Simulation summary

RuTi (Pm-3m), Zn in solid solution, element-rich limits at μ_i = μ_i(pure element) or where a vacancy formation energy reaches zero, other compounds neglected; RPBE on r2SCAN geometries (remark: the same calculation in r2SCAN missed its lab check; this route is in doubt); equilibrium E_a for Ru-vacancy-assisted diffusion from the ground-state site, Ru-rich 8.28 eV; Q (V_Ru mechanism, equilibrium, Ti-rich, from the most stable site) 4.84 eV